Calculated properties

PBEsol run on Mn3Fe13 (#123), +1.5% biaxial strain parallel to (001), zero out-of-plane strain finished: mean distance to the nearest neighbour = 2.428 Å, shortest distance from Fe to its first shell of neighbours = 2.424 Å, longest distance from Fe to its first shell of neighbours = 2.441 Å
PBEsol run on RuNbTe4, sheet finished: mean distance to the nearest neighbour = 2.682 Å, height between the outermost atoms = 3.803 Å, lattice constant a = 3.660 Å, lattice constant b = 5.987 Å, mean distance from the Ru site to its 6 nearest neighbours = 2.668 Å
PBEsol run on Hg4ZnSe5 (R3m), +2% uniaxial strain along [0001], other dimensions held finished: mean distance to the nearest neighbour = 2.613 Å, shortest distance from Zn to its first shell of neighbours = 2.462 Å, longest distance from Zn to its first shell of neighbours = 2.563 Å
r2SCAN run on MgCd2Zn3O6 (Cm), +3.6% biaxial strain in the (100) plane, other dimensions held finished: mean distance to the nearest neighbour = 2.053 Å, shortest distance from Cd to its first shell of neighbours = 2.218 Å, longest distance from Cd to its first shell of neighbours = 2.260 Å
PBEsol run on Ga2In3P5 (#160), uniaxial [11-20] strain of +1.5%, laterally clamped finished: mean distance to the nearest neighbour = 2.445 Å, shortest distance from P to its first shell of neighbours = 2.357 Å, longest distance from P to its first shell of neighbours = 2.553 Å
r2SCAN run on Pd2Si (P-62m), +2.4% uniaxial strain along [1-100], other dimensions held finished: mean distance to the nearest neighbour = 2.478 Å, shortest distance from Pd to its first shell of neighbours = 2.421 Å, longest distance from Pd to its first shell of neighbours = 2.877 Å
PBEsol run on hexagonal Cu5Gd, +2% biaxial strain parallel to (0001), zero out-of-plane strain finished: mean distance to the nearest neighbour = 2.565 Å, shortest distance from Gd to its first shell of neighbours = 2.937 Å, longest distance from Gd to its first shell of neighbours = 3.243 Å
PBEsol run on Ru6MoTi (#187), +1.6% biaxial strain parallel to (11-20), zero out-of-plane strain finished: mean distance to the nearest neighbour = 2.682 Å, shortest distance from Ti to its first shell of neighbours = 2.668 Å, longest distance from Ti to its first shell of neighbours = 2.773 Å
r2SCAN run on Ti2W2AlC3 (P3m1), +1.5% biaxial strain in the (0001) plane, other dimensions held finished: mean distance to the nearest neighbour = 2.230 Å, shortest distance from Al to its first shell of neighbours = 2.798 Å, longest distance from Al to its first shell of neighbours = 3.093 Å
PBE+D3(BJ) run on SnHfS2Se2 (#156), at the lattice parameters of TiSnS2Se2 finished: mean distance to the nearest neighbour = 2.581 Å, mean distance from the Hf site to its 6 nearest neighbours = 2.587 Å
PBEsol run on titanium monoselenide (#62), uniaxial [100] strain of +2.4%, laterally clamped finished: mean distance to the nearest neighbour = 2.535 Å, shortest distance from Se to its first shell of neighbours = 2.535 Å, longest distance from Se to its first shell of neighbours = 2.736 Å
LDA run on ZrHf2CN2 (#44), +2% biaxial strain parallel to (001), zero out-of-plane strain finished: mean distance to the nearest neighbour = 2.266 Å, shortest distance from Zr to its first shell of neighbours = 2.297 Å, longest distance from Zr to its first shell of neighbours = 2.334 Å
PBEsol run on TlCr2 (#139), uniaxial [001] strain of +1.5%, laterally clamped finished: mean distance to the nearest neighbour = 2.544 Å, shortest distance from Tl to its first shell of neighbours = 2.864 Å, longest distance from Tl to its first shell of neighbours = 3.032 Å
PBEsol run on ScInN2 (P4/mmm), -3% uniaxial strain along [110], other dimensions held finished: mean distance to the nearest neighbour = 2.208 Å, shortest distance from In to its first shell of neighbours = 2.208 Å, longest distance from In to its first shell of neighbours = 2.302 Å
rev-vdW-DF2 run on hexagonal GST, +1.2% [0001]/[1-100] shear strain finished: mean distance to the nearest neighbour = 2.992 Å, shortest distance from Ge to its first shell of neighbours = 2.976 Å, longest distance from Ge to its first shell of neighbours = 3.014 Å
PBEsol run on kesterite CZTSe (#82), +1.5% biaxial strain parallel to (001), zero out-of-plane strain finished: mean distance to the nearest neighbour = 2.443 Å, shortest distance from Se to its first shell of neighbours = 2.408 Å, longest distance from Se to its first shell of neighbours = 2.612 Å
PBE run on SnRb4O4 (#2), uniaxial [100] strain of +3%, laterally clamped finished: mean distance to the nearest neighbour = 2.381 Å, shortest distance from Rb to its first shell of neighbours = 2.818 Å, longest distance from Rb to its first shell of neighbours = 3.318 Å
r2SCAN run on Ga3InAs2Sb2 (#38), +4.5% biaxial strain parallel to (010), zero out-of-plane strain finished: mean distance to the nearest neighbour = 2.629 Å, shortest distance from Sb to its first shell of neighbours = 2.657 Å, longest distance from Sb to its first shell of neighbours = 2.830 Å
PBE+D3(BJ) run on AgGaSSe (P-6m2), on the lattice of InGaSSe finished: mean distance to the nearest neighbour = 2.414 Å, mean distance from the Ag site to its 4 nearest neighbours = 2.501 Å
PBE run on ZnGeN2 (Pna21), on the lattice of ZnSiN2 finished: mean distance to the nearest neighbour = 1.866 Å, mean distance from the Ge site to its 4 nearest neighbours = 1.837 Å
LDA run on Sb2S3, sheet finished: mean distance to the nearest neighbour = 2.673 Å, height between the outermost atoms = 6.434 Å, lattice constant a = 3.825 Å, mean distance from the S site to its first shell of neighbours = 2.736 Å
PBE run on MoWO6 (#35), +1.5% [010] uniaxial strain (remark: doubtful) finished: mean distance to the nearest neighbour = 1.786 Å, longest distance from Mo to its first shell of neighbours = 1.788 Å
PBE+D3(BJ) run on mitrofanovite Pt3Te4, +1.6% biaxial strain parallel to (0001), zero out-of-plane strain finished: mean distance to the nearest neighbour = 2.669 Å, shortest distance from Te to its first shell of neighbours = 2.636 Å, longest distance from Te to its first shell of neighbours = 2.713 Å
PBE run on rock salt lead telluride, uniaxial [001] strain of +2%, laterally clamped finished: mean distance to the nearest neighbour = 3.285 Å, shortest distance from Te to its first shell of neighbours = 3.285 Å, longest distance from Te to its first shell of neighbours = 3.350 Å
r2SCAN+D3(BJ) run on Sn3CuO4 (#25), at the lattice parameters of CdSn3O4 finished: mean distance to the nearest neighbour = 2.065 Å, mean distance from the Cu site to its 4 nearest neighbours = 1.925 Å
r2SCAN run on alpha-cesium lead bromide, uniaxial [111] strain of +1.6%, laterally clamped finished: mean distance to the nearest neighbour = 3.231 Å, shortest distance from Pb to its first shell of neighbours = 2.988 Å, longest distance from Pb to its first shell of neighbours = 2.988 Å
PBE run on VTi3O8 (C222), on the lattice of NbTi3O8 finished: mean distance to the nearest neighbour = 1.969 Å, mean distance from the V site to its 6 nearest neighbours = 1.960 Å
PBE run on Li2TiO3 (C2/c), -2.4% biaxial strain in the (001) plane, other dimensions held finished: mean distance to the nearest neighbour = 1.979 Å, shortest distance from O to its first shell of neighbours = 1.964 Å, longest distance from O to its first shell of neighbours = 2.255 Å
PBE run on α-quartz SiO2 (P3221), -3% biaxial strain in the (0001) plane, other dimensions held finished: mean distance to the nearest neighbour = 1.623 Å, shortest distance from Si to its first shell of neighbours = 1.623 Å, longest distance from Si to its first shell of neighbours = 1.629 Å
PBE run on KCsTeCl6 (#216), uniaxial [110] strain of +2%, laterally clamped finished: mean distance to the nearest neighbour = 2.796 Å, shortest distance from Cl to its first shell of neighbours = 2.558 Å, longest distance from Cl to its first shell of neighbours = 2.565 Å
PBE run on CoAg2Al5 (P-3m1), +1.6% uniaxial strain along [0001], other dimensions held finished: mean distance to the nearest neighbour = 2.710 Å, shortest distance from Al to its first shell of neighbours = 2.453 Å, longest distance from Al to its first shell of neighbours = 2.928 Å
PBEsol run on Co3Mn (#221), at the lattice parameters of MnZn3 finished: mean distance to the nearest neighbour = 2.642 Å, mean distance from the Co site to its 12 nearest neighbours = 2.642 Å